Computed values

| formula | symmetry | theory | remark | result | measured |
|---|---|---|---|---|---|
| ScInN2 | P3m1 | DFT (PBEsol) | - | one-third of the trace of the high-frequency dielectric tensor 6.949; directionally averaged long-wavelength refractive index 2.636 | - |
| Zn3CdO8 | R-3, No. 148 | DFT (PBEsol) | - | one-third of the trace of the high-frequency dielectric tensor 4.339; directionally averaged long-wavelength refractive index 2.083 | - |
| SiGeC4N8 | P-43m, No. 215 | DFT (PBEsol) | - | one-third of the trace of the high-frequency dielectric tensor 2.527; directionally averaged long-wavelength refractive index 1.590; double refraction (n_e − n_o) 0.000 | - |
| Zn2HgS3 | Cmc2_1, No. 36 | DFT (PBEsol) | doubtful | one-third of the trace of the high-frequency dielectric tensor 7.127; directionally averaged long-wavelength refractive index 2.670 | - |
| Sr4ZnCdGe4O2S12 | P-4 | DFT (PBEsol) | - | one-third of the trace of the high-frequency dielectric tensor 5.087; directionally averaged long-wavelength refractive index 2.256; double refraction (n_e − n_o) 0.115 | - |
| SnGeSi4N8 | Pm, No. 6 | DFT (PBEsol) | - | one-third of the trace of the high-frequency dielectric tensor 4.742; directionally averaged long-wavelength refractive index 2.178 | - |
| MgCdSn2O6 | R3, No. 146 | DFT (PBEsol) | - | one-third of the trace of the high-frequency dielectric tensor 4.378; directionally averaged long-wavelength refractive index 2.092 | - |
| KGeH3 | P2_1/m, No. 11 | DFT (PBEsol) | - | one-third of the trace of the high-frequency dielectric tensor 4.164; directionally averaged long-wavelength refractive index 2.041 | - |
| RhSeI | P2_1/m, No. 11 | SG4 | doubtful | one-third of the trace of the high-frequency dielectric tensor 13.69; directionally averaged long-wavelength refractive index 3.700 | - |
| KLiCdO2 | C2/m, No. 12 | DFT (PBEsol) | - | one-third of the trace of the high-frequency dielectric tensor 3.856; directionally averaged long-wavelength refractive index 1.964 | - |
| NaAgAl2Se4 | I-4, No. 82 | EV93 | - | one-third of the trace of the high-frequency dielectric tensor 5.231; directionally averaged long-wavelength refractive index 2.287; double refraction (n_e − n_o) -0.064 | - |
| KSnBr3 | Cmcm, No. 63 | HLE16 | doubtful | one-third of the trace of the high-frequency dielectric tensor 3.509; directionally averaged long-wavelength refractive index 1.873 | - |
| Te4As3PS2 | Cm, No. 8 | r2SCAN+D3(BJ) | doubtful | one-third of the trace of the high-frequency dielectric tensor 25.91; directionally averaged long-wavelength refractive index 5.090 | - |
| RbH2SeI | Pmma | DFT (PBEsol) | - | one-third of the trace of the high-frequency dielectric tensor 3.101; directionally averaged long-wavelength refractive index 1.761 | - |
| CsRbAuP | Ama2 | EV93 | doubtful | one-third of the trace of the high-frequency dielectric tensor 5.963; directionally averaged long-wavelength refractive index 2.442 | - |
| Ca3Hf2TiIr3Ga3 | Imm2 | DFT (PBEsol) | doubtful | one-third of the trace of the high-frequency dielectric tensor 23.32; directionally averaged long-wavelength refractive index 4.830 | - |
| BaPbTiSnO6 | Pmmm, No. 47 | GAM | - | one-third of the trace of the high-frequency dielectric tensor 6.106; directionally averaged long-wavelength refractive index 2.471 | - |
| PtSiS | Pca2_1, No. 29 | EV93 | - | one-third of the trace of the high-frequency dielectric tensor 14.25; directionally averaged long-wavelength refractive index 3.774 | - |
| Li4S3OH4 | Pm, No. 6 | DFT (PBEsol) | - | one-third of the trace of the high-frequency dielectric tensor 3.276; directionally averaged long-wavelength refractive index 1.810 | - |
| ScIn3Si4O14 | R-3m | DFT (PBEsol) | - | one-third of the trace of the high-frequency dielectric tensor 4.276; directionally averaged long-wavelength refractive index 2.068; double refraction (n_e − n_o) -0.015 | - |
| NaAg3ZrS4 | P-43m | GAM | - | one-third of the trace of the high-frequency dielectric tensor 4.356; directionally averaged long-wavelength refractive index 2.087; double refraction (n_e − n_o) 0.000 | - |
| Sb4S2SeTe3 | Cm, No. 8 | GAM | doubtful | one-third of the trace of the high-frequency dielectric tensor 23.76; directionally averaged long-wavelength refractive index 4.875 | - |
| Sn2SiN4 | Imma | DFT (PBEsol) | doubtful | one-third of the trace of the high-frequency dielectric tensor 7.534; directionally averaged long-wavelength refractive index 2.745 | - |
| SrY2O4 | Cmcm | DFT (PBEsol) | - | one-third of the trace of the high-frequency dielectric tensor 4.195; directionally averaged long-wavelength refractive index 2.048 | - |
| AgGaSeSO8 | Cm, No. 8 | DFT (PBEsol) | - | one-third of the trace of the high-frequency dielectric tensor 3.432; directionally averaged long-wavelength refractive index 1.853 | - |
| CaZrAsPO8 | Cm, No. 8 | DFT (PBEsol) | - | one-third of the trace of the high-frequency dielectric tensor 3.334; directionally averaged long-wavelength refractive index 1.826 | - |
| rock-salt CaSe | Fm-3m, No. 225 | DFT (PBEsol) | - | one-third of the trace of the high-frequency dielectric tensor 5.842; directionally averaged long-wavelength refractive index 2.417; double refraction (n_e − n_o) 0.000 | electronic permittivity 5.1 (rock-salt), refractive index 2.274 (B1, at 589 nm) |
| Cs4ClF3 | Pm-3m, No. 221 | DFT (PBEsol) | - | one-third of the trace of the high-frequency dielectric tensor 2.399; directionally averaged long-wavelength refractive index 1.549; double refraction (n_e − n_o) 0.000 | - |
| TiRuO3 | P2_1/m, No. 11 | SOGGA | doubtful | one-third of the trace of the high-frequency dielectric tensor 9.276; directionally averaged long-wavelength refractive index 3.046 | - |
| MgAl2Se2S2 | C2 | DFT (PBEsol) | - | one-third of the trace of the high-frequency dielectric tensor 5.222; directionally averaged long-wavelength refractive index 2.285 | - |
| CuAg2InTiSe4 | P-42m, No. 111 | DFT (PBEsol) | doubtful | one-third of the trace of the high-frequency dielectric tensor 9.083; directionally averaged long-wavelength refractive index 3.014 | - |
| CuAsO2 | C2, No. 5 | HLE16 | - | one-third of the trace of the high-frequency dielectric tensor 3.790; directionally averaged long-wavelength refractive index 1.947 | - |